HfWN2 (P-6)
functional: LAK
DOS within ~0.4 eV of E_F: 0.144 states/eV per atom

MnCr2GeSe6 (R3)
functional: PBEsol
DOS within ~0.4 eV of E_F: 0.446 states/eV per atom
spin polarization around the Fermi energy: 19.49 %
max. atomic spin moment m_s: 3.354 Bohr magnetons